Calculated properties

Task: estimate the DFT-r2SCAN result for a neutral missing Ta atom (v(Ta)) in Co4TaYB4 (space group P4/mmm) (40-atom cell).
Answer: mean outward shift of the defect site's first shell of neighbours -0.014 Å and largest shift of a host atom 0.070 Å

Q: What does DD-RSH-CAM give for 4H-zinc sulfide?
A: The theoretical widest gap near the Fermi level is 4.034 eV and the theoretical gap between filled and empty levels is 4.034 eV.
As measured, it has a band gap of 3.85 eV (4H).

Q: What does r2SCAN+SOC give for V2TiSb (space group P4_2/mmc)?
A: The density of states within about 0.4 eV of the Fermi level is 1.143 states/eV per atom.

Q: What does DFT-PBEsol give for GaZn2Ag9 (space group P4/mmm)?
A: The density of states within about 0.4 eV of the Fermi level is 0.301 states/eV per atom.

Task: estimate the PET-OMat-S+D3(BJ) (machine-learned potential) result for tetragonal perovskite cesium strontium chloride.
Answer: bulk modulus 22 GPa

Q: What does v2-sregTM give for a neutral Hf antisite on the vanadium site (Hf(V)) in V2TaHfGe2 (space group P4mm) (24-atom cell)?
A: The density of states within about 0.4 eV of the Fermi level is 0.463 states/eV per atom.

Task: estimate the DFT-HSE06 result for Sn at the Ga position (Sn(Ga)) (14-fold site) in Ga8Pd4Y (space group I4/mmm) (12.5% Sn).
Answer: density of states within about 0.4 eV of the Fermi level 0.277 states/eV per atom

Q: What does TPSS give for Bi2Au2AgK2Fr (space group C2/m) (remark: doubtful: it includes the strain energy of another functional's geometry)?
A: The energy of mixing from FrK2Au3Bi2 and FrK2Ag3Bi2 in the R-3m structure is -6.120 meV/atom.